When hexagonal Ge3MnY (space group P6_3/mmc) is calculated with r²SCAN, the calculated energy gap is 0.00 eV.

When monoclinic Br4MgNaRb (space group P2_1/m) is calculated with r2SCAN+rVV10, the principal component of the electric field gradient at the rubidium site is -2.64 ×10²¹ V/m², the EFG asymmetry parameter η at the Rb site is 0.07, the size of the Rb NMR quadrupolar coupling C_Q is 8.52 MHz, the max. NQR freq. (Rb) is 4.26 MHz, the principal component of the electric field gradient at the sodium site is -0.55 ×10²¹ V/m² and the EFG asymmetry parameter η at the Na site is 0.22.

When triclinic BrTe3 (space group P-1) is calculated with r2SCAN+rVV10, the number of electrons in occupied 5s states per Te atom is 1.9, the Te 5s-band center vs. VBM (occupied states) is -11.30 eV, the number of electrons in occupied 5p states per Te atom is 3.8, the Te 5p-band center vs. VBM (occupied states) is -3.10 eV, the number of electrons in occupied 4p states per Br atom is 5.5 and the Br 4p-band center vs. VBM (occupied states) is -2.27 eV.

When monoclinic FrNbO8P2 (space group C2/m) is calculated with HSE06, the calculated energy gap is 4.22 eV.

We ran r²SCAN on Fe2Rh4ZnAl (space group P4/mmm) and found that its σ_abs/V for a small spherical nanoparticle in water at λ = 400–700 nm is 9.6 μm²/μm³ and its σ_abs/V for a small spherical nanoparticle in water at λ = 700–1350 nm is 2.9 μm²/μm³.

When monoclinic Cl2Ni2O8SrTe3 (space group P2_1/c) is calculated with r2SCAN+U+rVV10, the shortest Te–O distance is 1.87 angstrom, the shortest Ni–O distance is 2.03 angstrom, the shortest Ni–Cl distance is 2.39 angstrom and the shortest Sr–O distance is 2.46 angstrom.

We ran HSE06 on Na2MgCrH6 (space group P4/mmm) and found that its calculated energy gap is 0.00 eV.

When trigonal CCa2F2N2 (space group P-3m1) is calculated with HSE06, the calculated energy gap is 5.39 eV.

We ran r2SCAN+rVV10 on tetragonal AsBaIn2 (space group P4mm) and found that its plasma frequency ω_p is 3.24 eV, its Fermi velocity v_F (rms) is 7.47 ×10⁵ m/s, its ρλ is 35.7 ×10⁻¹⁶ Ω m², its minimum plasma frequency is 0.87 eV, its maximum Drude plasma frequency is 3.92 eV and its product of resistivity and electron mean free path along the most favourable axis is 24.7 ×10⁻¹⁶ Ω m².

We ran r2SCAN+U+rVV10 on FeCrO2F2 (space group Pmm2) and found that its C11 is 296 GPa, its C12 is 74.6 GPa, its C13 is 36.5 GPa, its C22 is 319 GPa, its C23 is 18.7 GPa and its C33 is 64.2 GPa.

We ran r²SCAN on orthorhombic CCo2GaSr2 (space group Immm) and found that its number of electrons in occupied 3d states per Co atom is 7.9, its barycentre of the filled part of the Co 3d band referenced to the Fermi energy is -1.94 eV, its number of electrons in occupied 4s states per Ga atom is 1.5, its barycentre of the filled part of the Ga 4s band referenced to the Fermi energy is -6.50 eV, its number of electrons in occupied 4p states per Ga atom is 2.8 and its barycentre of the filled part of the Ga 4p band referenced to the Fermi energy is -2.08 eV.

We ran r²SCAN on rhombohedral Ba2PPt6Si (space group R-3m) and found that its principal component of the electric field gradient at the barium site is -6.66 ×10²¹ V/m², its EFG asymmetry parameter η at the Ba site is 0.00, its size of the Ba NMR quadrupolar coupling C_Q is 38.0 MHz, its max. NQR freq. (Ba) is 19.0 MHz, its principal component of the electric field gradient at the silicon site is -3.98 ×10²¹ V/m² and its EFG asymmetry parameter η at the Si site is 0.00.

We ran r²SCAN on monoclinic Ga2RuTh (space group P2_1/m) and found that its average QTAIM atomic volume of Th is 22.1 Å³, its average QTAIM atomic volume of Ru is 20.3 Å³ and its average QTAIM atomic volume of Ga is 17.2 Å³.

We ran r2SCAN+rVV10 on monoclinic Pb2Rb3S6U (space group C2/m) and found that its conduction-band density-of-states effective mass is 2.1 m_e, its effective conduction band density of states (300 K) is 7.7e+19 per cm³, its spacing of the two lowest conduction bands in the spin channel of the CBM is 0.01 eV, its spin splitting between the conduction band edges is 0.32 eV, its hole density-of-states effective mass is 22 m_e and its N_v at room temperature is 2.7e+21 per cm³.

We ran r²SCAN on orthorhombic LaPt5Si3 (space group Cmcm) and found that its average Bader charge of La is 1.77 e, its average Bader charge of Pt is -1.09 e and its average Bader charge of Si is 1.23 e.

We ran r²SCAN on hexagonal AgAu6Zn2 (space group P-62m) and found that its σ_abs/V for a small spherical nanoparticle in water at λ = 400–700 nm is 27 μm²/μm³ and its σ_abs/V for a small spherical nanoparticle in water at λ = 700–1350 nm is 1.9 μm²/μm³.